An In atom (neighbours O at 2.14, 2.18, 2.18, 2.20 and 2.20 Å; nearest metal In at 3.26 Å; 4.83 Å from the defect) at an O vacancy (charge +1; the missing O was bonded to 2 In, 1 Ga and 1 Zn; nearest metals Ga at 2.1 Å, In at 2.2 Å, In at 2.5 Å, Zn at 2.5 Å and In at 3.5 Å) in amorphous In-Ga-Zn-O (In:Ga:Zn = 5:1:3) was studied in HSE06 on r2SCAN geometries (remark: a learned potential made the glass; the structure isn't a minimum in HSE06; it may ionize in a larger cell; this form is never the stable one in HSE06), where its net s spin on the atom (in its PAW sphere) equals 0.005 electrons, its net p spin on the atom (in its PAW sphere) equals 0.001 electrons and its net d spin on the atom (in its PAW sphere) equals 0.000 electrons.
the reaction Mo(PhEt)2* → Mo(cyclo[C(CHCH3)CHCHCHCHCH])(PhEt)* + H* on Mo(110) (PhEt: ethylbenzene) was studied in rev-vdW-DF2 (remark: this method missed its lab check), where its activation barrier from the adsorbed reactant equals 0.38 eV and its energy of the transition state relative to the gas-phase reactant equals -1.82 eV.
Sb on Ga's site in ZnInGaO4 (R3m) (ordered model, neutral) was studied in HSE06 (remark: its small supercell probably lowers the symmetry), where its on-site force constant of Sb (softest direction) equals 16.0 eV/Å², its on-site force constant of Sb (intermediate direction) equals 17.0 eV/Å² and its on-site force constant of Sb (stiffest direction) equals 20.1 eV/Å².
The reaction butanal → C4H7O* + H* (by C-H scission) on model native oxide of W: a-WO3, 4.1 OH nm⁻² (1.46 nm² supercell) was studied in r2SCAN+rVV10 (remark: this method missed its lab check on barriers; a higher saddle may lie on the way; an unconfirmed saddle; its electronic state is in doubt; one patch of a glass that a learned potential made), where its activation barrier (from the adsorbed state) equals 2.33 eV and its transition-state energy (relative to the separated reactants) equals 1.25 eV.